First-principles data

DFT (PBE) gives CCo2Nd2Si (#71) (remark: 4f moments left out) a magnetic moment of 0.00 μB/atom.

r2SCAN meta-GGA predicts that PdSiY (#62) has a magnetic moment of 0.00 μB/atom.

r2SCAN meta-GGA gives CrP2Si (#5) a magnetic moment of 0.00 μB/atom.

r2SCANh gives AcO6Ra2Ta (#148) a magnetic moment of 0.00 μB/atom.

r2SCAN meta-GGA predicts that BCa2N2 (#12) has a magnetic moment of 0.00 μB/atom.

r2SCAN+rVV10 gives lithium tetrafluoroborate (#63) a magnetic moment of 0.00 μB/atom.

r2SCAN meta-GGA gives La2O6TiY (#14) a magnetic moment of 0.10 μB/atom.

r2SCAN meta-GGA predicts that O6W2Zr (#136) has a magnetic moment of 0.00 μB/atom.

r2SCAN+U+rVV10 predicts that Bi2O5V (#107) has a magnetic moment of 0.00 μB/atom.

DFT (PBE) gives B2NbNi (#62) a magnetic moment of 0.00 μB/atom.

r2SCAN+rVV10 predicts that Cu2Ge2O4Y3 (#139) has a magnetic moment of 0.00 μB/atom.

r2SCAN+rVV10 gives Cu2ZnSnSe4 (I-42m) a magnetic moment of 0.00 μB/atom.